Compound  Space group  Method  Result
Na3Sc2(PO4)3  Cc, #9  r²SCAN  formation enthalpy -2.88 eV atom⁻¹
Gd2PuO6  Immm  r²SCAN+U  calculated energy band gap 0.33 eV
Sc3AuGa5  P-62m, #189  r²SCAN  ⟨V_Bader⟩(Sc) 12.0 Å³; ⟨V_Bader⟩(Au) 24.7 Å³; ⟨V_Bader⟩(Ga) 19.8 Å³
NaCu2ZrCl8  P-1, #2  HSE  calculated minimum vertical gap between the valence and conduction bands 1.01 eV
Sc4AuC2As  P-6m2, #187  r²SCAN  Sc 3d partial density of states at the Fermi level per eV per Sc atom 0.69; Au 5d partial density of states at the Fermi level per eV per Au atom 0.034; C 2p partial density of states at the Fermi level per eV per C atom 0.086; As 4s partial density of states at the Fermi level per eV per As atom 0.004; As 4p partial density of states at the Fermi level per eV per As atom 0.64
CaMnIrGe2  I-4m2, #119  r²SCAN  incompressibility 103 GPa
ZrTaAu  P4/nmm  r²SCAN  optical reflectivity R at 450 nm 52 %; optical reflectivity R at 550 nm 49 %; optical reflectivity R at 633 nm 49 %; optical reflectivity R at 650 nm 49 %
C10H10Br4Cl2CuN2  C2/c, #15  r²SCAN+rVV10  N 2p PDOS per atom integrated over occupied states 3.0; nitrogen 2p band centre (filled states only, valence band top at zero) -7.07 eV; H 1s PDOS per atom integrated over occupied states 0.6; hydrogen 1s band centre (filled states only, valence band top at zero) -6.80 eV; Cu 3d PDOS per atom integrated over occupied states 9.4; copper 3d band centre (filled states only, valence band top at zero) -1.93 eV